1. PtSe2Br6 (P-1): HSE06 calculated band gap 2.21 eV
2. orthorhombic SnMgLi2S4 (No. 31): HSE06 calculated band gap 3.49 eV
3. tetragonal ZnBaBr4 (No. 88): G0W0 with spin-orbit coupling calculated band gap 6.06 eV
4. cubic Ta7Ge (No. 229): PBE calculated band gap 0.00 eV